Calculated properties

(100) silicon with a 2×1 dimer reconstruction and every dimer atom singly Cl-terminated, etch step Cl2(g) → Cl (held as an anion, near the surface but with no covalent bond to it) + Cl (on the site's neighbour Si and the site's own Si), with the surface's Si-Si (the named bond) parted (the first reaction of Cl2 near the Si-Si back bond of (*Ge)(*Si)SiCl2; once the site has reacted with 1 Cl2; Ge in place of one of the site's Si neighbours), 1.18 nm² cell | transition-state theory on r²SCAN+rVV10 (remark: this method missed its lab check on barriers; another bond may react more easily; includes the strain of a crowded layer) | base-10 logarithm of the reaction rate in s⁻¹ per unoccupied site, starting from the gaseous reactant at 1 Torr and 25 °C -9.1 | base-10 logarithm of the reaction rate in s⁻¹ per unoccupied site, starting from the gaseous reactant at 1 Torr and 250 °C -4.1 | base-10 logarithm of the reaction rate in s⁻¹ per unoccupied site, starting from the gaseous reactant at 1 Torr and 600 °C -1.3 | log10(k/s⁻¹) for barrier crossing from the adsorbed state at 25 °C -2.7 | log10(k/s⁻¹) for barrier crossing from the adsorbed state at 250 °C 3.6
hexagonal lanthanum oxide, C incorporated on the O sublattice, net spin 1 μB at charge +1 and 2 μB at charge 0, in a metastable form at charge +1 | r2SCAN (remark: one charge is never the lowest (negative U); a lower electronic state was found; such values missed their lab check) | Franck–Condon shift dFC in charge state +1, from the geometry of charge state 0 0.67 eV | SHR in charge state +1, from the geometry of charge state 0 20 | effective harmonic phonon energy of the q = +1 potential energy curve in the +1/0 configuration coordinate diagram 24 meV | Franck–Condon shift dFC in charge state 0, from the geometry of charge state +1 0.71 eV | SHR in charge state 0, from the geometry of charge state +1 21 | effective harmonic phonon energy of the q = 0 potential energy curve in the +1/0 configuration coordinate diagram 25 meV
SiO2/4H-SiC structure with polar interfaces, Si dangling bond (backed by three C) with N in place of the Si (charge +1; spin moment 1 μB; 1.2 Å into the 4H-SiC from the interface at the Si face (0001) of 4H-SiC; nearest its centre are N at 0.0 Å, C at 1.5 Å and C at 1.5 Å) in a stack | PBEsol on HSE06 geometries (remark: atoms' shifts narrowly missed their lab check; one small model of the interface) | initial-state O 1s XPS shift produced by the defect at a single atomic site 3.3 Å from its center 0.39 eV
1T-hafnium disulfide, Pd incorporated on the Hf sublattice | DD-RSH-CAM (remark: a further charge may be stable; a lower state may be missing) | lowest stable net charge -2 e
amorphous oxide with a metal composition of In:Ga:Zn = 4:1:1, Zn atom (bonded to 4 O at 1.95 to 2.07 Å), defect-free, quenched sample 5 | r2SCAN (remark: such values missed their lab check; a learned potential made the glass) | nuclear quadrupole coupling constant C_Q of ⁶⁷Zn 26.7 MHz | quadrupole asymmetry parameter η 0.48
hexagonal vanadium disilicide in P6222, N bound to the V vacancy, N next to 4 Si | r²SCAN+rVV10 on rescaled r²SCAN geometries (remark: not checked against measurements) | binding energy of interstitial nitrogen to the vacancy excluding ZPE (positive for attraction) 0.77 eV | energy released when the vacancy captures an interstitial N atom (positive if exothermic, with r²SCAN zero-point correction) 0.80 eV
surface AlH(CH3)2 splitting into AlH(CH3) and CH3, all adsorbed, on Al-terminated θ-CuAl2(001) precovered with 2.2 hfac per nm², 1.83 nm² cell, hfac: hexafluoroacetylacetonate | harmonic transition-state theory on r²SCAN+rVV10//rev-vdW-DF2 (remark: the same calculation in rev-vdW-DF2 missed its lab check on clean surfaces' barriers; the layer rearranges into a lower form than its reference; counts from the reactant's rearranged layer; the search may have missed a lower arrangement of the layer) | log10(k1/s⁻¹), forward step, T = 200 °C 9.2 | log10(k1/s⁻¹), forward step, T = 300 °C 9.9 | log10(k1/s⁻¹), forward step, T = 400 °C 10.3
rutile titanium dioxide in P42/mnm, defect pair of Al incorporated on the Ti sublattice and H at an interstitial site, charge -1, spin 1/2, about C1 symmetry, nucleus: O with 3 Ti at 1.88 to 2.04 Å, 2.04 Å from the atom with the most spin | HSE06 | p-orbital spin population in the atom's PAW sphere -0.007 electrons
cubic niobium in Im-3m, freestanding [100]-oriented nanowire, 0.46 nm in diameter,, 3 atoms per repeat, 300 K, current along the wire | RPBE on rescaled r²SCAN geometries (remark: not checked against measurements; functionals differ widely on its moments) | ballistic conductance at -0.2 eV relative to the Fermi level 3.97 G₀ | ballistic conductance at -0.1 eV relative to the Fermi level 3.99 G₀ | ballistic conductance at +0.1 eV relative to the Fermi level 2.99 G₀ | ballistic conductance at +0.2 eV relative to the Fermi level 2.42 G₀
sulfur on Si sites in the tetragonal MoSi2(110) / Ti-terminated TiN(111) coincidence interface, substituting on the most open Si site, one solute atom per 0.71 nm², matched at 4:9 surface cells, rotated by 0.1°, TiN strained by 0.9% and 0.6% | r2SCAN (remark: not checked against measurements; an idealized interface, with no sites tried inside the TiN) | impurity segregation energy with respect to a substitutional lattice site in bulk MoSi2 (negative if bound) -0.59 eV
a single Ni adatom on monolayer WS2 under 3% of biaxial tension | PBEsol (remark: the same calculation in r2SCAN+rVV10 missed its lab check on metal adatoms) | E_ads (vs. isolated atom, negative = bound) -3.904 eV
adsorbed V monomer on clean W2N(001) in the tetragonal β-Mo2N-type phase | rev-vdW-DF2 (remark: the same calculation in r2SCAN+rVV10 missed its lab check on metal adatoms; the adatom is metastable, as it's lower once it enters or rearranges the surface; functionals disagree on its spin; the surface is metastable, as it has a lower form) | E_ads (vs. isolated atom, negative = bound) -4.421 eV